Computed values

ordered MgS0.5Te0.5 (R3m, rhombohedral), +3% shear strain between [1-100] and [0001] by r2SCAN → lowest Γ-point phonon frequency excluding acoustic modes (imaginary reported as negative) 29.82 cm⁻¹, average electronic part of the relative permittivity 4.499, static refractive index n(0) averaged over directions 2.121
Sr2SiSe5 (Cm), on the lattice of Ba2SiSe5 by r2SCAN → lowest Γ-point phonon frequency excluding acoustic modes (imaginary reported as negative) 34.99 cm⁻¹